r2SCAN+rVV10 run on S_Se–V_Se complex with both defects in the same Se plane of free-standing monolayer 2H-WSe2 (remark: not checked against measurements) finished: binding energy (positive if they attract) (between neutral defects) = -0.01 eV